Computed values

NiIn2Co5 [R3m] | PET-OMat-S (machine-learned potential) | shear modulus (VRH average): 41.39 GPa | Hill-averaged Young's modulus: 112.0 GPa | single-crystal elastic constant C11: 167.8 GPa | single-crystal elastic constant C12: 102.8 GPa | single-crystal elastic constant C13: 94.32 GPa | single-crystal elastic constant C33: 235.0 GPa
TaCo3 [I4/mmm] | PBEsol+DMFT | largest screened d-shell local moment in the paramagnetic phase: 0.433 μ_B | maximum instantaneous local moment of a d shell: 1.485 μ_B | quasiparticle mass enhancement 1/Z: 1.634
ordered GaP0.875Sb0.125 [I-42m] | PET-OMat-S (machine-learned potential) | lowest zone-center optical phonon frequency (negative if imaginary): 69.24 1/cm
Bi2TeO6 [Cmce], at p = 3 GPa | PBEsol | calculated band gap: 1.38 eV